First-principles data

Q: What does HSE06-D3(BJ) on r2SCAN+rVV10 geometries give for a heterostructure of monolayer SnS2 on polar monolayer CuGaP2Se6 (cells: √3×√3 on 1×1, rotation: 30°, strained to fit: polar layer, its dipole: toward SnS2, its contact side: with Cu) (remark: not checked against measurements)?
A: The step in the planar-averaged electrostatic potential, upper vacuum minus lower is 0.245 V.

Task: estimate the rev-vdW-DF2 result for a H-MoTe2 monolayer on a polar monolayer of CuGaP2Se6 (√3×√3 on 1×1 cells, rotated by 30°, the polar layer strained to fit, the polar layer's dipole towards H-MoTe2, which lies on its side with the Cu) (remark: not checked against measurements; the polarity is only the starting one, as the polar layer doesn't keep both).
Answer: step in the planar-averaged electrostatic potential, upper vacuum minus lower -0.042 V

Q: What does HSE06-D3(BJ) on r2SCAN+rVV10 geometries give for a heterostructure of monolayer GaSe on polar monolayer CuBiP2Se6 (√3×√3/1×1 supercell, twist angle 30°, polar layer strained to match, its polarization pointing away from GaSe, which is on its Cu-free side) (remark: not checked against measurements)?
A: The step in the planar-averaged electrostatic potential, upper vacuum minus lower is -0.309 V.